Calculated properties

According to PBEsol+DMFT, MoWPt8 (space group P4/m) has a maximum dynamically screened moment of a d shell in the paramagnetic state of 0.146 Bohr magnetons, a max. d-shell μ_inst of 1.800 Bohr magnetons and an effective mass enhancement of 1.022.

At the PBEsol+DMFT level, Au₃Pd (space group #139) shows a maximum dynamically screened moment of a d shell in the paramagnetic state of 0.011 Bohr magnetons, a max. d-shell μ_inst of 0.623 Bohr magnetons and an effective mass enhancement of 1.013.

At the PBEsol+DMFT level, Co₂GaSc₃ (space group #123) (-2.4% uniaxial strain along [001]) shows a maximum dynamically screened moment of a d shell in the paramagnetic state of 0.362 Bohr magnetons, a max. d-shell μ_inst of 1.462 Bohr magnetons and an effective mass enhancement of 1.551.

At the PBEsol+DMFT level, MnRu₂Ta (space group #123) shows a maximum dynamically screened moment of a d shell in the paramagnetic state of 3.572 Bohr magnetons and a max. d-shell μ_inst of 3.747 Bohr magnetons.

According to PBEsol+DMFT, BCoMn (space group #69) has a maximum dynamically screened moment of a d shell in the paramagnetic state of 1.032 Bohr magnetons, a max. d-shell μ_inst of 2.190 Bohr magnetons and an effective mass enhancement of 2.047.

At the PBEsol+DMFT level, B₄TiY (space group #71) shows a maximum dynamically screened moment of a d shell in the paramagnetic state of 0.097 Bohr magnetons, a max. d-shell μ_inst of 1.542 Bohr magnetons and an effective mass enhancement of 1.081.

According to PBEsol+DMFT, NbPtGe (space group P63mc) has a maximum dynamically screened moment of a d shell in the paramagnetic state of 0.228 Bohr magnetons, a max. d-shell μ_inst of 1.745 Bohr magnetons and an effective mass enhancement of 1.153.

According to PBEsol+DMFT, TaMnRh2 (space group P4/mmm) has a maximum dynamically screened moment of a d shell in the paramagnetic state of 2.613 Bohr magnetons and a max. d-shell μ_inst of 3.039 Bohr magnetons.

At the PBEsol+DMFT level, InMgPdRu (space group #216) shows a maximum dynamically screened moment of a d shell in the paramagnetic state of 0.158 Bohr magnetons, a max. d-shell μ_inst of 1.402 Bohr magnetons and an effective mass enhancement of 1.256.

According to PBEsol+DMFT, CaF₆VZn (space group #149) (+3.6% biaxial strain in the (0001) plane, other dimensions held) has a maximum dynamically screened moment of a d shell in the paramagnetic state of 2.988 Bohr magnetons and a max. d-shell μ_inst of 3.016 Bohr magnetons.

According to PBEsol+DMFT, AgCoHf₄ (space group #123) has a maximum dynamically screened moment of a d shell in the paramagnetic state of 0.523 Bohr magnetons, a max. d-shell μ_inst of 1.503 Bohr magnetons and an effective mass enhancement of 1.489.

According to PBEsol+DMFT, Se₂V₃ (space group #139) (on the lattice of V3S2) has a maximum dynamically screened moment of a d shell in the paramagnetic state of 0.188 Bohr magnetons, a max. d-shell μ_inst of 1.863 Bohr magnetons and an effective mass enhancement of 1.253.